| formula | system | method | remark | result |
|---|---|---|---|---|
| *IrF$_2$ → *IrF + *F over Ir(111) | - | rev-vdW-DF2 | this method puts whole depositions too far uphill | reaction energy relative to isolated adsorbed species, without coadsorbate interactions -0.33 eV |
| polar orthorhombic Hf$_{0.5}$Zr$_{0.5}$O$_2$ with Ge substituting for 6.25% of the cations | σ = 0, Hf$_{15}$Zr$_{15}$Ge$_2$O$_{64}$ SQS (one configuration), monodomain, direction 1 = longest axis, direction 3 = +P defined from the fluorite structure | hybrid DFT (HSE06) | not checked against measurements | effective piezoelectric coefficient d33,f of a clamped film along c -4.68 pm/V |